elementary step Rh(acac)3(ads) → Rh(CH3C(O)CHC(CH2)O)(acac)2(ads) + H(ads) on H-precovered Rh(211) (10.1 H/nm²), 1.78 nm² cell, acac: acetylacetonate
functional: rev-vdW-DF2
stretched C-H bond length in the TS geometry (bond breaking): 1.42 Å
absolute value of the transition-state imaginary frequency, frozen slab: 701 cm⁻¹
net atomic Bader charges summed over the adsorbate in the transition state: 0.05 e
ΔZPE‡ (forward): -0.15 eV

reaction Ru(C2H5)Cp(CO)2* → Ru(C2H4)Cp(CO)2* + H* on Ru(10-15) precovered with 11.8 H per nm², surface cell area 1.69 nm²
functional: rev-vdW-DF2
remark: the barrier may be too high, as the path starts above the reactants' lowest state
stretched C-H bond length in the TS geometry (bond breaking): 1.88 Å
absolute value of the transition-state imaginary frequency, frozen slab: 46 cm⁻¹
net atomic Bader charges summed over the adsorbate in the transition state: -0.78 e
ΔZPE‡ (forward): -0.15 eV

CHOH* → COH* + H* on the Al-terminated Ni2Al3(10-11) surface
functional: rev-vdW-DF2
stretched C-H bond length in the TS geometry (bond breaking): 1.81 Å
absolute value of the transition-state imaginary frequency, frozen slab: 790 cm⁻¹
net atomic Bader charges summed over the adsorbate in the transition state: -1.65 e
ΔZPE‡ (forward): -0.16 eV

Ir(CH2CHCH2)3* + O* → Ir(CH2CHCH2)2(CH2CCH2)* + OH* on Ir(111) predosed to 7.4 O per nm², surface cell area 1.61 nm²
functional: rev-vdW-DF2
remark: the barrier may be too low, as DFT didn't follow the whole path
stretched C-H bond length in the TS geometry (bond breaking): 1.39 Å
H–O distance in the transition state, forming bond: 1.35 Å
absolute value of the transition-state imaginary frequency, frozen slab: 1256 cm⁻¹
net atomic Bader charges summed over the adsorbate in the transition state: -0.09 e
ΔZPE‡ (forward): -0.17 eV

the reaction CH2CHCH* + O* → CH2CHC* + OH* on Pt(111)
functional: rev-vdW-DF2
stretched C-H bond length in the TS geometry (bond breaking): 1.36 Å
H–O distance in the transition state, forming bond: 1.29 Å
absolute value of the transition-state imaginary frequency, frozen slab: 1581 cm⁻¹
net atomic Bader charges summed over the adsorbate in the transition state: -0.63 e
ΔZPE‡ (forward): -0.15 eV